{"formula": "interstitial F in a stack of orthorhombic Hf0.5Zr0.5O2 between TiN(111) electrodes with 5.6 more O per nm²", "case": "7.9 Å from the electrode's outer plane at interface 1, in the orthorhombic Hf0.5Zr0.5O2, 6.3×10¹³ per cm²", "xc": "HSE06 hybrid DFT", "remark": "one site in one model; run without spin; only one void was searched; not checked against measurements", "defect formation energy for electrons exchanged with the electrode Fermi level, with respect to F2 molecules [eV]": -4.05}